## ScTlIn2Cl6 in No. 146, Mg_Tl center, 1-in-4 replacement
hybrid DFT (HSE06) results
calculated widest DOS gap near the Fermi level EF: 1.966 eV
calculated E_LUMO − E_HOMO: 1.569 eV
total magnetic moment per cell: 1 Bohr magnetons
largest single-site spin moment (m_max): 0.242 Bohr magnetons

## Al2Cu (010) surface in No. 11, d_slab = 7.0 Å
DFT (r2SCAN) results
average nearest-neighbour interatomic distance: 2.561 angstrom
slab thickness between the outermost nuclei: 5.617 angstrom
shortest interatomic contact: 2.498 angstrom